Rh$_{2}$Si$_{2}$Th (I4/mmm) by r²SCAN => average QTAIM charge of Th 1.86 e, average QTAIM charge of Rh -0.96 e, average QTAIM charge of Si 0.03 e
Nb$_{2}$NiSe$_{4}$ (C2/m) by r²SCAN => average QTAIM charge of Ni 0.60 e, average QTAIM charge of Nb 1.37 e, average QTAIM charge of Se -0.83 e
Sr2OBr2 (Ibam) by r2SCAN+rVV10 => average QTAIM charge of Sr 1.57 e, average QTAIM charge of O -1.48 e, average QTAIM charge of Br -0.83 e
BiMo2F11 (Ibam) by r2SCAN+U => average QTAIM charge of Bi 2.39 e, average QTAIM charge of Mo 2.68 e, average QTAIM charge of F -0.71 e